DFT results

tetragonal ScAl(PO₄)₂ (I4̄m2) | HSE06 | computed smallest direct band-gap energy Eg,dir 6.95 eV
monoclinic thallium titanium oxide Tl₂Ti₂O₅ (C2/m) | r2SCAN | ΔHf -2.46 eV per atom
rhombohedral LiCd₂SbTe (R3m) | r2SCAN | volume 30.9 Å3/atom
CsCuCdS2 (I-4m2) | HSE06 | computed Eg 2.40 eV
Tl2SbF5 (I4mm) | vdW-DF-cx | ΔHf -2.04 eV per atom
orthorhombic Li₂SbAs (P2₁2₁2₁) | an optimally tuned hybrid (PBE-based, with a spin-orbit correction) | excess of the minimum direct energy gap over Eg as predicted by the optimally tuned hybrid 0.07 eV
KBrF4 (I4/mcm) | HSE06 | computed smallest direct band-gap energy Eg,dir 5.31 eV | density 2.94 g/cm^3
tetragonal intermetallic LaAuBi₂ (P4/nmm) | r2SCAN | volume 28.1 Å3/atom
tetragonal barium gold hydride Ba₂AuH₄ (I4/mmm) | r2SCAN | volume 18.8 Å3/atom
tetragonal intermetallic MoBeGa₂ (I4/mmm) | anisotropic Eliashberg theory in r2SCAN | r2SCAN superconducting critical temperature from the anisotropic Eliashberg equations 0.0 K
trigonal lanthanum actinium oxide LaAcO₃ (P3m1), temperature: 300 | Boltzmann equation in r2SCAN | directionally averaged lattice contribution to the thermal conductivity at 300 K (DFT, r2SCAN) 3.6 W/(m K)
Hg3Te2O4F4 (P-1) | HSE06 | static k value 6.5
L12 ScIr₃ | r2SCAN, from the optical spectrum | intraband plasma frequency 6.47 eV
orthorhombic strontium cadmium arsenide Sr₂CdAs₂ (Cmc2₁) | r2SCAN | ΔHf -1.15 eV per atom
orthorhombic barium platinum telluride BaPtTe₂ (Cmcm) | optB86b-vdW | net magnetization 0.00 μB/atom
trigonal thorium beryllium germanide ThBe₂Ge₂ (P3̄m1) | r2SCAN | net magnetization 0.00 μB/atom
trigonal SbSeI (P3m1) | r2SCAN+rVV10, averaged at 300 K | ⟨mh*⟩ 0.67 m_e
tetragonal silver mercury titanium sulfide Ag₂HgTiS₄ (I4̄) | r2SCAN+rVV10 | ΔHf -0.62 eV per atom
tetragonal ZnCN₂ (I4̄m2), temperature: 300, carriers: electrons, doping: 19 | r2SCAN's bands with HSE06's correction to the gap (without spin-orbit coupling) | computed band gap of the band structure used 4.27 eV
Dy2ZrS4 (Cmmm), wavelength: 555, thickness: 200 | PBEsol, from the optical spectrum | intraband plasma frequency 4.03 eV
trigonal technetium ruthenium rhodium boride TcRu₂RhB₆ (P3m1) | r2SCAN | density 8.25 g/cm^3 | formation energy ΔEcp relative to the most competing phases 48 meV atom⁻¹ | E_coh 6.50 eV per atom | electronic density of states at the Fermi level N(EF) 0.28 per eV per atom
tetragonal ZnNi(CN)₄ (P4₂/mcm) | r2SCAN | net magnetization 0.00 μB/atom
hexagonal CuSeCN (P6₃mc) | r2SCAN, of the electrons alone, at long wavelengths | birefringence Δn 0.453 | index of refraction (n) 2.149
tetragonal magnesium tin antimonide MgSnSb₂ (P4̄m2) | r2SCAN+rVV10 | volume 34.2 Å3/atom
rhombohedral CsPb₂ClF₄ (R3̄m) | r2SCAN+rVV10 | density 6.02 g/cm^3 | formation energy ΔEcp relative to the most competing phases 85 meV atom⁻¹ | E_coh 3.92 eV per atom
rhombohedral Sn₂TeI₂ (R3̄m) | HSE06+D3 | computed smallest direct band-gap energy Eg,dir 1.13 eV | density 5.80 g/cm^3 | formation energy ΔEcp relative to the most competing phases 21 meV atom⁻¹
CrVO4-type InPO₄ | r2SCAN | electronic contribution to the dielectric constant 3.04 | lowest zone-center optical phonon frequency 91 1/cm | highest phonon frequency at Γ with the non-analytical term correction 1202 1/cm
PbHgF6 (R-3) | r2SCAN | static k value 9.0
Ga(H2PO2)3 (R-3c) | r2SCAN | density 1.77 g/cm^3 | E_coh 4.00 eV per atom
Ba3TaCuAs4 (P212121) | HSE06 | computed smallest direct band-gap energy Eg,dir 1.33 eV | density 6.02 g/cm^3 | formation energy ΔEcp relative to the most competing phases 2 meV atom⁻¹
hexagonal calcium zinc carbide CaZnC₃ (P6/mmm) | PBEsol | volume 13.6 Å3/atom
LiSr2NH2 (Pnma) | r2SCAN+rVV10 | ΔHf -0.65 eV per atom